step in which adsorbed CH₂CH and adsorbed O react to give adsorbed C₂H₂ and adsorbed OH on Rh(211) | rev-vdW-DF2 (remark: this method missed its lab check) | activation barrier from the separately adsorbed reactants 1.13 eV
alpha-tin monoxide, Sn-site Ge | r²SCAN+rVV10 | Bader charge of the Ge atom (defect charge 0) 1.26 e
Br-covered RuAl(110) (1.0 Br/nm² on the terrace), etch step *Al + *Br → AlBr(g) (the Al is an adatom, and takes Br from the terrace), cell area 1.00 nm² | transition-state theory on r²SCAN+rVV10 (remark: not checked against measurements; r2SCAN+rVV10's magnetism here may be an artefact; the products lie above the transition state) | log10 of the rate constant of crossing the barrier in s⁻¹ (25 °C) 3.3 | log10 of the rate constant of crossing the barrier in s⁻¹ (250 °C) 7.3 | log10 of the rate constant of crossing the barrier in s⁻¹ (600 °C) 9.4
Ba₂ZrO₄ (Ruddlesden-Popper), (001) layer, -2% equibiaxial strain, I4/mmm monodomain, Ruddlesden-Popper aristotype axes a ≤ b, constant-strain conditions at 0 K | r²SCAN+rVV10 with PBEsol's Born charges and ε∞ (remark: not checked against measurements) | permittivity between fields of ±1 MV/cm (normal to the film) 22.5 | polarization induced by 1 MV/cm (normal to the film) 1.90 μC/cm² | energy density stored at 1 MV/cm (normal to the film) 0.96 J/cm³
wz-GaN with Sc on 16.7% of all cation sites, ordered into alternate cation layers along c, fully relaxed Ga₄₀Sc₈N₄₈ supercell, single-domain | r²SCAN+rVV10 | clamped-ion piezoelectric constant e33 -0.90 C/m² | internal-strain part of the piezoelectric constant e33 1.98 C/m² | clamped-ion elastic constant C33 408 GPa
amorphous ternary oxide containing indium and gallium in a mole ratio of 1 to 5, In atom (bonded to 6 O at 2.13 to 2.64 Å), undefected host, quenched structure no. 2 | r²SCAN with semicore states (remark: such values missed their lab check, which had only other elements; a learned potential made the glass) | quadrupole coupling C_Q of ¹¹⁵In 332 MHz
β-silicon nitride (P6₃/m), N self-interstitial, charge +2, spin 1/2, about Cs symmetry, nucleus: Si with 4 N at 1.67 to 1.74 Å, 1.74 Å from the atom with the most spin | r²SCAN on HSE06 geometries | net spin on the atom (in its Voronoi cell) -0.004 electrons
N on O's site in amorphous In-Ga-Zn oxide (In:Ga:Zn = 3:2:1), at an O site originally bonded to Ga at 1.88 Å, Zn at 1.98 Å, In at 2.36 Å, In at 2.58 Å | r²SCAN (remark: a learned potential made the glass; not checked against measurements, and a related check on crystals missed; one site in one model) | reaction energy of filling the O vacancy (negative if favourable) (from ½N2, charge 0 when empty and -1 when filled, Fermi level at the conduction band minimum) -0.68 eV | reaction energy of filling the O vacancy (negative if favourable) (from ½N2, charge +2 when empty and -1 when filled, Fermi level at the conduction band minimum) -0.34 eV